DFT results

- Ba$_2$Hg$_5$In [#59]: r2SCAN meta-GGA net magnetization 0.00 μB per atom
- Ni$_3$Cu$_2$ [#12]: r2SCAN meta-GGA (remark: the magnetic order is undecided) net magnetization 0.00 μB per atom
- IrIn$_2$ [#70]: r2SCAN meta-GGA net magnetization 0.00 μB per atom
- ZnAl$_2$GeAs$_4$ [#82]: r2SCAN+rVV10 net magnetization 0.00 μB per atom
- Ba$_4$ZrSe$_6$ [#167]: r2SCAN meta-GGA net magnetization 0.00 μB per atom
- NaBiCu$_{23}$As$_7$S$_{32}$ [#111]: HSEsol net magnetization 0.00 μB per atom
- CaGa$_2$Te$_4$ [#166]: HSE06+D3 net magnetization 0.00 μB per atom
- CsNaLi$_6$Si$_8$O$_{20}$ [#2]: r2SCAN+rVV10 net magnetization 0.00 μB per atom